DFT results

According to HSE06, a (010) slab of YScO4 (space group #8) (3.5 Å film) has a γ_surf of 1.13 J m⁻². According to r2SCAN+D3(BJ)-ATM, a (100) slab of TiVO4 (space group #51) (3.8 Å film) has a γ_surf of 0.70 J m⁻². According to PBEsol, a (110) slab of La4YSe5 (space group #139) (11.9 Å film) has a γ_surf of 0.58 J m⁻². According to PBEsol, a (10-10) slab of C14 TiZn2 (8.6 Å film) has a γ_surf of 1.78 J m⁻². Experimentally, Co (Fm-3m) has a mean surface energy of 2.282 J/m² (high temperature, near melting point). According to PBEsol, a (0001) slab of cobalt metal (space group #166) (6.7 Å film) has a γ_surf of 2.59 J m⁻². At the PET-OMat-S (machine-learned potential) level, the (001) surface of Au8Sn (space group I4/mmm) (4.1 Å film) shows a γ_surf of 0.74 J m⁻². According to PBEsol, a (100) slab of InAlAsSb (space group #31) (6.5 Å film) has a γ_surf of 0.55 J m⁻². At the MACE-MPA-0+D3(BJ) (machine-learned potential) level, the (100) surface of AgZnAsO4 (space group I-4) (12.4 Å film) shows a γ_surf of 0.75 J m⁻². According to PBEsol, a (10-10) slab of PbSnSSe (space group #166) (6.0 Å film) has a γ_surf of 0.40 J m⁻². According to PBEsol, a (11-20) slab of scandium sesquitelluride (space group #148) (10.6 Å film) has a γ_surf of 0.61 J m⁻². According to MACE-MPA-0 (machine-learned potential), a (100) slab of uranium oxysulphide (space group #129) (9.4 Å film) has a γ_surf of 0.89 J m⁻². According to MEAM (force field), the (10-11) surface of Pt2Cu (space group R-3m) (11.6 Å film) has a γ_surf of 1.52 J m⁻².